First-principles data

DFT (r2SCAN) gives interstitial molecular N2 in amorphous InGaZnO4 quenched at 3 K/ps (q = 0, uncoordinated N2 molecule, no metal bonded to either N) (remark: a learned potential made the glass) a distance between the two bonded nitrogen atoms of 1.096 Å, a maximum harmonic wavenumber ν̃_max of the defect atoms, host held fixed of 2370 1/cm and a ⟨q_Bader⟩ of those N atoms of -0.05 e.
RPBE//rev-vdW-DF2 gives N2 adsorbed on Mo(110) precovered with 16.9 Si per nm² (1.12 nm² cell) (remark: the same calculation in rev-vdW-DF2 missed its lab check on clean surfaces) an energy of adsorption (negative = exothermic) of 0.06 eV.
DFT (LDA) gives an antiparallel ZrSe2 bilayer undergoing an interlayer translation from the AbC AcB to the AbC BaC registry (biaxial strain ε = -4%, site order: bottom to top, uppercase = anion) (remark: not checked against measurements; rough, as the gap is nearly or fully closed; the LDA lacks long-range dispersion) an interlayer E_bind of 14.54 meV/Å^2.
r2SCAN on r2SCAN+rVV10 geometries predicts that one triplet O2 molecule in a-SiO2 (at the bottleneck of one simulation cell, in a ring of 9 Si and 9 O, centered 2.25 Å from the nearest atom of the unperturbed glass, shortest O–O contact 2.56 Å) (remark: not checked against measurements; a learned potential made the glass; the search can miss sites where the gas takes an electron or reacts) has a permeation energy barrier ΔE_perm (top of the easiest pathway through the glass, with the free gas as zero) of 0.81 eV and a diffusion barrier (highest point on the lowest-barrier path through the glass, relative to the lowest-energy site) of 0.92 eV.
r2SCAN+rVV10 predicts that SiH2 on hydroxylated monoclinic ZrO2(-111) with 4.5 bridging OH per nm² (not dissociated, surface concentration 0.75E14 cm-2) (remark: a bond of the surface opens) has a q_ads (Bader, net) of 0.28 e and a shift in the local vacuum level above the surface upon adsorption of 0.24 eV.
DFT (PBEsol) predicts that La/F co-substituted anatase TiO2 with 1 La on the Ti sublattice and 1 F on the O sublattice per 16 f.u. (zero-stress geometry in Pm, lowest-energy atomic arrangement found, directions of the perfect anatase cell, taking a ≤ b) (remark: the same calculation in PBEsol on the r2SCAN+rVV10 structure missed its lab check) has an ion-clamped dielectric constant in the a direction of 6.42, an optical dielectric constant along the b axis of 6.20 and an ε∞ (E ∥ c) of 5.85.
r2SCAN-D4/SMD//B3LYP-D4 predicts that the aqueous cleavage of the Si-O bond of Si(OSiH3)2(SiH3)-OSiH3 (a cluster model of silicon's native oxide) by acid hydrolysis with H3O⁺ (3 further explicit waters, etchant at 1 mol/L, associative path) (remark: this method missed its lab check; probably too high, as the hydronium must stay beside the bond) has a G(reactant complex) − G(separated reactants) at 25 °C of 41.8 kJ/mol, a Gibbs free energy change for forming the intermediate adduct from the separated reactants at 25 °C of 96.5 kJ/mol, a free-energy change from the separated reactants to the second transition state (Si–O bond scission accompanied by hydrogen transfer) at 25 °C of 96.9 kJ/mol and a free energy of the product complex with respect to the isolated reactants at 25 °C of 52.2 kJ/mol.
rev-vdW-DF2 predicts that CCHCHCHCO adsorbed on Rh(111) precovered with 7.9 O per nm² (1.01 nm² cell) (remark: the layer rearranges into a higher form than its reference, and a lower one may exist; the search may have missed a lower arrangement of the layer) has a nearest surface Rh distance from adsorbate C of 1.94 Å, a maximum C-C bond length within the adsorbate of 1.49 Å, a maximum C-H bond length within the adsorbate of 1.10 Å and a d(C–O) in the adsorbate of 1.20 Å.